Simulation summary

Within r2SCAN, cadmium telluride (space group F-43m, no. 216) (in tension along [100], other stresses relaxed) (remark: not checked against measurements; in r2SCAN an instability sets in before the peak) is found to have an engineering tensile strain at the peak stress of 42.5 %. GaAs (space group F-43m) (in tension along [221], other stresses relaxed) was studied in RPBE (remark: not checked against measurements), where its engineering tensile strain at the peak stress equals 15.8 %. molybdenum disulfide (space group P63/mmc, no. 194) (2H polytype, in tension along [2-1-10], other stresses relaxed) was studied in rev-vdW-DF2 (remark: not checked against measurements; the structure may change to another form before the highest stress), where its engineering tensile strain at the peak stress equals 19.7 %. gallium nitride (space group P63mc, no. 186) (wurtzite structure, in tension along [2-1-10], other stresses relaxed) was studied in PBEsol (remark: not checked against measurements), where its engineering tensile strain at the peak stress equals 25 %. gallium oxide (space group C2/m, no. 12) (β-gallia-type structure, axes b < c < a, β = 104°, in tension along [100], other stresses relaxed) was studied in r2SCAN (remark: not checked against measurements), where its engineering tensile strain at the peak stress equals 10 %. scandium trialuminide (space group Pm-3m, no. 221) (L12 structure, in tension along [110], other stresses relaxed) was studied in r2SCAN (remark: not checked against measurements), where its engineering tensile strain at the peak stress equals 17.5 %. Within r2SCAN, iridium (space group Fm-3m, no. 225) (in tension along [210], other stresses relaxed) (remark: not checked against measurements; in r2SCAN an instability sets in before the peak) is found to have an engineering tensile strain at the peak stress of 10 %. zinc oxide (space group P63mc, no. 186) (wurtzite structure, in tension along [10-10], other stresses relaxed) was studied in r2SCAN (remark: not checked against measurements), where its engineering tensile strain at the peak stress equals 14.5 %. hafnium oxide (space group P21/c, no. 14) (baddeleyite structure, axes a < b < c, β = 100°, in tension along [101], other stresses relaxed) was studied in RPBE (remark: not checked against measurements), where its engineering tensile strain at the peak stress equals 4.4 %. Within RPBE, HfN (space group Fm-3m) (in tension along [100], other stresses relaxed) (remark: not checked against measurements; in r2SCAN an instability sets in before the peak) is found to have an engineering tensile strain at the peak stress of 10 %. gold (space group Fm-3m, no. 225) (in tension along [110], other stresses relaxed) was studied in PBEsol (remark: not checked against measurements; so low a stress is rough, and there may be a later peak), where its engineering tensile strain at the peak stress equals 5.0 %. Within r2SCAN, molybdenum (space group Im-3m, no. 229) (in tension along [221], other stresses relaxed) (remark: not checked against measurements; in r2SCAN an instability sets in before the peak) is found to have an engineering tensile strain at the peak stress of 25 %.